We ran PBEsol on Mg3ZnPb2S4Se2 in P1 (with the lattice vectors of Mg3ZnCd2S4Se2) and found that its electron effective mass is 0.78 electron masses. We ran PBEsol+SOC on La4AsP2Se in P2/m and found that its density of states within about 0.2 eV of the Fermi level is 0.289 states/eV per atom. We ran r2SCAN on Sc6AsN5 in P31m (-0.5% biaxial strain in the (0001) plane) and found that its volume is 15.8 Å³ per atom. When ScCsSe2O8 in P-3m1 is calculated with DD-RSH-CAM, the calculated band gap is 8.67 eV. We ran PET-OMAD-S (machine-learned potential) on Ti2NbCo4Ge4 in Immm ((010)-plane biaxial strain: +1.5%) and found that its energy relative to the unstrained cell is 5.954 meV/atom and its mean in-plane stress, positive in tension is 4.595 GPa. When Ti2VAu in P42/mmc is calculated with PET-OMat-S (machine-learned potential) (remark: without LO-TO splitting), the highest zone-center phonon is 318 cm⁻¹. We ran HSE06 on C10H14O4Pt in P-1 ((001)-plane biaxial strain: -0.5%) (remark: doubtful) and found that its hole mass (harmonic mean over directions) is 1.862 m_e. When Ti4O5 in I4/m (ε_biax = +2% in the (001) plane, all other strains zero) is calculated with SevenNet-0 (machine-learned potential), the energy relative to the unstrained cell is 9.525 meV/atom and the mean in-plane stress, positive in tension is 7.075 GPa. We ran PBEsol+SOC on La2MoO6 in I-42m (remark: doubtful) and found that its electron effective mass is 1.99 electron masses. When HfP2O6F2 in P-3m1 is calculated with rev-vdW-DF2, the electron effective mass is 0.91 electron masses. We ran LDA on Pd3Ag2Sn in Cmmm (remark: doubtful: it includes the strain energy of another functional's geometry) and found that its formation energy is -0.29 eV per atom. We ran r2SCAN on CoSnBr6 in R-3 and found that its magnetic moment is 0.38 μB per atom.